Calculations on a Ga atom (bonded to 5 O at 1.83 to 2.09 Å) in amorphous-phase InGaZnO₄ (quenched structure 8, no defects) with r²SCAN (remark: such values missed their lab check; a learned potential made the glass) yield a NQCC C_Q for Ga-71 of -11.5 MHz and a η_Q of 0.26.